Calculated properties

rev-vdW-DF2 run on SiH/W(110) adsorption system finished: shortest Si-W distance (adsorbate Si, surface W) = 2.47 Å, silicon–hydrogen bond length in the adsorbate = 1.50 Å